| compound | space group | case | theory | magnetic moment [μB/atom] |
|---|---|---|---|---|
| VNb2TaO8 | Cmm2 | -1% biaxial strain in the (001) plane | r2SCAN meta-GGA | 0.33 |